Computed values

[r2SCAN+rVV10] HfRuI₆ [P3̄1m, No. 162]: Hill-averaged shear modulus GH = 9.30 GPa, E_VRH = 22.97 GPa, stiffness matrix element C11 = 23.35 GPa, stiffness matrix element C12 = 5.55 GPa, stiffness matrix element C13 = 7.48 GPa
[MACE-MPA-0 (machine-learned potential)] ordered Hf₀.₅Ti₀.₅TaO₄ [P2/m, No. 10]: Hill-averaged shear modulus GH = 70.76 GPa, E_VRH = 189.7 GPa, ν_VRH = 0.341, longitudinal wave speed cL in a polycrystal = 5.939 km/s, S-wave velocity of the polycrystalline material = 2.920 km/s, Debye temperature from elastic wave velocities = 427.1 K
[MACE-MPA-0 (machine-learned potential)] BaRhBiO₆ [P3̄1m, No. 162]: Hill-averaged shear modulus GH = 22.13 GPa, E_VRH = 59.99 GPa, max. Γ phonon freq. (computed cell) = 594.0 1/cm, energy difference ΔE with respect to the P312 ordered configuration = 20.88 meV per atom, ν_VRH = 0.355, longitudinal wave speed cL in a polycrystal = 4.093 km/s
[PET-OMat-S (machine-learned potential)] MnRu₃Ga₄ [P4/mmm, No. 123], on the lattice of MnFe3Ga4: Hill-averaged shear modulus GH = 103.3 GPa, E_VRH = 275.8 GPa, stiffness matrix element C11 = 399.9 GPa, stiffness matrix element C12 = 212.9 GPa, stiffness matrix element C13 = 237.0 GPa, stiffness matrix element C33 = 328.1 GPa